DFT results

Calculations on orthorhombic Ca2 In3 Sn1 (Pmm2) with r2SCAN meta-GGA (remark: metallic, and in good metals electrons carry most of the heat) yield a K/μ of 2.98, a longitudinal speed of sound of 3.29 km s⁻¹, a transverse sound velocity of 1.58 km s⁻¹, a Debye sound velocity vD of 1.78 km s⁻¹, a Debye temperature of 177 K and a minimum lattice contribution to the thermal conductivity of 0.40 W/(m·K). With r²SCAN+rVV10, we obtain for monoclinic K3 Pa1 S6 Y2 (C2/m) a max. atomic-sphere spin moment ms of 1.07 μB. With r2SCAN meta-GGA, we obtain for monoclinic Ir1 P1 Se1 (P21/c) an average electron effective mass of 0.79 m_e. With r2SCAN meta-GGA, we obtain for rhombohedral Au1 Ni2 Sn4 (R-3m) a ρλ figure of merit along the worst transport axis of 24.5 ×10⁻¹⁶ Ω m². With r2SCAN meta-GGA, we obtain for monoclinic Ag2 Mg3 Y2 (C2/m) (remark: metallic, and in good metals electrons carry most of the heat) a K/μ of 2.22, a longitudinal speed of sound of 4.40 km s⁻¹, a transverse sound velocity of 2.33 km s⁻¹, a Debye sound velocity vD of 2.61 km s⁻¹, a Debye temperature of 272 K and a minimum lattice contribution to the thermal conductivity of 0.62 W/(m·K). Calculations on Sr5Ni2Zn5 (C2/m) with r2SCAN meta-GGA yield an average Bader volume of Sr of 22.0 Å³, an average Bader volume of Ni of 24.0 Å³ and an average Bader volume of Zn of 32.5 Å³. With r²SCAN+U, we obtain for trigonal Br6 K1 Na1 U1 (P-31c) a magnetic moment per atom of 0.22 μB per atom. With r2SCAN meta-GGA, we obtain for rhombohedral C4 Cu1 K3 N4 (R3c) a mean Bader charge on potassium atoms of 0.88 e, a mean Bader charge on copper atoms of 0.68 e, a mean Bader charge on carbon atoms of 0.72 e and a mean Bader charge on nitrogen atoms of -1.55 e. With r²SCAN shifted to the HSE06 gap, we obtain for rhombohedral Ce1 N4 Zr2 (R-3m) a calculated optical absorption onset relative to Eg of 0.37 eV, an absorption threshold for vertical transitions at α = 10 μm⁻¹ of 2.78 eV, a direct absorption coefficient at 589 nm of 0.00 per μm and a η_max of an ideal 0.5 μm thick solar cell (direct transitions only) of 10.8 %. With r²SCAN+rVV10, we obtain for Ag3Te2 (P4mm) a silver 4d density of states at the Fermi energy per eV per silver atom of 0.12, a tellurium 5s density of states at the Fermi energy per eV per tellurium atom of 0.009 and a tellurium 5p density of states at the Fermi energy per eV per tellurium atom of 0.84. With r2SCAN meta-GGA, we obtain for tetragonal Ga1 Ni9 Ti2 (P4/mmm) a closest Ni–Ga contact distance of 2.50 Å, a NN Ni–Ni separation of 2.50 Å and a closest Ti–Ni contact distance of 2.50 Å. Calculations on tetragonal La2 Mg1 Rh4 Si3 (P-4m2) with r2SCAN meta-GGA yield a lanthanum 5d occupation number per atom of 2.2, a mean energy of the filled lanthanum 5d states measured from the Fermi level of -2.78 eV, a lanthanum 4f occupation number per atom of 0.2, a mean energy of the filled lanthanum 4f states measured from the Fermi level of -2.08 eV, a rhodium 4d occupation number per atom of 8.4 and a mean energy of the filled rhodium 4d states measured from the Fermi level of -2.94 eV.